DFT results

Al₂Pd₅Y (I4/mmm), (100) surface plane, 10.2 Å thin film by DFT-r2SCAN → surface energy 1.64 J/m²
L21 Ni₂SnTi, (110) surface plane, 8.5 Å thin film by HSE12s+SOC (remark: doubtful: it includes the strain energy of another functional's geometry) → surface energy 1.83 J/m²
RuTa₆W₅ (Immm), (001) surface plane, 13.6 Å thin film by DFT-HSE06 (remark: doubtful: it includes the strain energy of another functional's geometry) → surface energy 3.39 J/m²
BaGe₂MgPt (I4̄m2), (100) surface plane, 6.6 Å thin film by DFT-HSE06 (remark: doubtful: it includes the strain energy of another functional's geometry) → surface energy 0.87 J/m²